First-principles data

* Mo2Pt3Pd (Pmm2), +2% biaxial strain in the (001) plane: PBEsol mean atomic volume 15 Å³/atom
* InCuSc2O4 (P-6m2, No. 187): r2SCAN mean atomic volume 14 Å³/atom